{"compound": "amorphous Ga2O3", "system": "Ga atom (bonded to 5 O; 3.81 Å from the defect) at an O vacancy holding two H (charge +2; as one H on metal and a hydroxyl; the missing O was bonded to 3 Ga; nearest metals Ga at 1.8 Å, Ga at 1.9 Å, Ga at 2.4 Å, Ga at 3.1 Å and Ga at 3.5 Å)", "method": "LAK on r2SCAN geometries", "remark": "such values missed their lab check; a learned potential made the glass", "quadrupole coupling C_Q of ⁷¹Ga [MHz]": 15.4}
{"compound": "InGaZnO4 in a low-density amorphous state at 5.53 g/cm³", "system": "Ga atom (bonded to 4 O; 3.69 Å from the defect) at an O vacancy (charge 0; the missing O was bonded to 1 In, 1 Ga and 1 Zn; nearest metals Ga at 1.5 Å, Zn at 1.7 Å, In at 2.1 Å, Ga at 2.8 Å and Ga at 3.3 Å)", "method": "DFT-r2SCAN", "remark": "such values missed their lab check; a learned potential made the glass", "quadrupole coupling C_Q of ⁷¹Ga [MHz]": -13.6, "field-gradient asymmetry η": 0.75}
{"compound": "amorphous In-Ga-Zn oxide (In:Ga:Zn = 1:3:2)", "system": "Ga atom (bonded to 4 O at 1.82 to 1.94 Å), defect-free, quenched sample 1", "method": "DFT-r2SCAN", "remark": "such values missed their lab check; a learned potential made the glass", "quadrupole coupling C_Q of ⁷¹Ga [MHz]": -19.9, "field-gradient asymmetry η": 0.42}
{"compound": "amorphous gallium zinc oxide with an atomic Ga:Zn ratio of 5:1", "system": "Ga atom (bonded to 4 O at 1.82 to 1.89 Å), defect-free, quenched sample 1", "method": "DFT-r2SCAN", "remark": "such values missed their lab check; a learned potential made the glass", "quadrupole coupling C_Q of ⁷¹Ga [MHz]": -16.6, "field-gradient asymmetry η": 0.81}
{"compound": "amorphous indium gallium oxide with an atomic In:Ga ratio of 3:1", "system": "Ga atom (bonded to 4 O; 3.57 Å from the defect) at an O vacancy (charge +2; the missing O was bonded to 2 In and 1 Ga; nearest metals In at 2.4 Å, In at 2.5 Å, Ga at 3.0 Å, In at 3.2 Å and Ga at 3.4 Å)", "method": "LAK on r2SCAN geometries", "remark": "such values missed their lab check; a learned potential made the glass", "quadrupole coupling C_Q of ⁷¹Ga [MHz]": 14.1}
{"compound": "a-InGaZnO (In:Ga:Zn = 3:1:2)", "system": "Ga atom (bonded to 5 O; 3.14 Å from the defect) at interstitial H (charge -1; as H on metal; nearest metals Zn at 1.6 Å, Zn at 1.7 Å, Ga at 3.1 Å, In at 3.3 Å and In at 3.3 Å)", "method": "DFT-r2SCAN", "remark": "such values missed their lab check; a learned potential made the glass; usually not the lowest form at this charge", "quadrupole coupling C_Q of ⁷¹Ga [MHz]": -22.7, "field-gradient asymmetry η": 0.89}
{"compound": "a-InGaZnO (In:Ga:Zn = 1:2:1)", "system": "Ga atom (bonded to 4 O; 3.56 Å from the defect) at interstitial H (charge -1; as a hydroxyl; nearest metals Zn at 2.3 Å, Zn at 2.4 Å, Ga at 2.5 Å, In at 2.7 Å and In at 3.0 Å)", "method": "HSE06 on r2SCAN geometries", "remark": "such values missed their lab check; a learned potential made the glass; metals trap two of the electrons, and in HSE06 such forms are almost never as stable as charge +1", "quadrupole coupling C_Q of ⁷¹Ga [MHz]": -9.6}
{"compound": "a-InGaZnO (In:Ga:Zn = 1:3:6)", "system": "Ga atom (bonded to 4 O at 1.82 to 1.92 Å), defect-free, quenched sample 1", "method": "r2SCAN with semicore states", "remark": "such values missed their lab check; a learned potential made the glass", "quadrupole coupling C_Q of ⁷¹Ga [MHz]": 29.2}